Calculations on the reaction Si-H + H2O → Si-OH + H2 of one molecule with one Si-H bond in hydrogenated amorphous silicon-carbon alloy (a-SiC:H) with 42 at.% H (model composition Si₄₀C₄₄H₆₀) (for one representative 1.48 Å bond, attacked Si with Si–H 1.48 Å and Si–C 1.85, 1.87 and 1.89 Å, leaving H bonded to 1 Si) with r²SCAN+rVV10 (remark: this method missed its lab check on reaction energies; the glass is a bond-switching model) yield a free energy change of the reaction at 25 °C with the by-product evolved as gas and every gaseous species at 1 bar of -0.90 eV, a free energy change of the reaction at 400 °C with the by-product evolved as gas and every gaseous species at 1 bar of -0.78 eV and a free energy change of the reaction at 900 °C with the by-product evolved as gas and every gaseous species at 1 bar of -0.67 eV.